tetragonal LaCa4Mg in P4/mmm by PBEsol -> ΔEf 0.03 eV/atom
rhombohedral ordered InP0.25As0.5Sb0.25 in R3m by r2SCAN+D4 -> ΔEf -0.30 eV/atom
rhombohedral ordered Al0.8Ga0.2N in R-3m by HSE06 -> ΔEf -1.09 eV/atom
Li2ScGaTe4 in I-4 by LDA -> ΔEf -0.76 eV/atom
monoclinic HfZrZnN in C2/m by r²SCAN -> ΔEf -1.08 eV/atom
tetragonal CaOs2Al3 in P4/mmm by PBEsol -> ΔEf -0.27 eV/atom
hexagonal Ti6Ga2As in P-62m by HSE06 (remark: doubtful: it includes the strain energy of another functional's geometry) -> ΔEf -0.62 eV/atom
rhombohedral InSnSb2 in R-3m by r²SCAN -> ΔEf -0.02 eV/atom